DFT results

PBEsol on HSE06 geometries run on cubic GaAs, oxygen substitutional on arsenic adjacent to a silicon substitutional on gallium (O_As–Si_Ga), charge +1, spin 1/2, about C1 symmetry, nucleus: Ga with 3 As at 2.40 to 2.42 Å, 4.14 Å from the atom with the most spin (remark: this charge is never the stable one) finished: net spin within the atom's Voronoi cell = 0.092 electrons
HSE06 on r2SCAN geometries run on AlAs:S (F-43m, N_S = 6.8×10²⁰ cm⁻³, 3.12% of As sites), non-SOC calculation, ordered array of neutral impurities, host at its undoped r2SCAN lattice constants (remark: this method missed its lab check) finished: computed bandgap shift upon doping, measured between the host-like band edges = -0.008 eV